Simulation summary

P42/mnm IrO2(100) on C2221 Y3TaO7(100) | r2SCAN+rVV10 with HSE06 band edges (remark: this method failed a lab check: a barrier's change between two metals on one substrate) | electron barrier: 2.98 eV | hole barrier: 2.08 eV
Lu3Si5/Cd2SeTe(001) interface | r2SCAN with HSE06 band edges (remark: this method failed a lab check: a barrier's change between two contacts on one III–V crystal; this method failed a lab check: a barrier's change between two nitrides or other such compounds on Si or Ge) | electron barrier: -0.410 eV | hole barrier: 1.51 eV
cubic SiC2N4(100) with a hexagonal tungsten mononitride (10-10) overlayer | r2SCAN+rVV10 with HSE06 band edges (remark: this method failed a lab check: a barrier's change between two metals on one substrate) | electron barrier: 3.21 eV | hole barrier: 2.35 eV
hexagonal boron nitride (0001) with a cubic vanadium nitride (100) overlayer | r2SCAN+rVV10 with HSE06 band edges (remark: this method failed a lab check: a barrier's change between two metals on one substrate) | electron barrier: 2.20 eV | hole barrier: 3.32 eV